## dried amorphous SiO<sub>2</sub> substrate with exposed, strained silicon sites and 1.4 × 10¹⁴ free OH groups per cm², C atom (bonded to 3 H and C; one of 4 alike) of intact adsorbed Hf(NEtMe)4, adsorption density 0.69 nm⁻²
PBEsol ΔSCF on r²SCAN+rVV10 geometries results
remark: not checked against measurements; one small patch, and a learned potential made the glass; the surface is metastable, as it has a lower form; at best metastable, as a reacted form is lower
shift in C 1s binding energy from that of C bonded to 3 H and another C in tetrakis(ethylmethylamino)hafnium vapour: 0.09 eV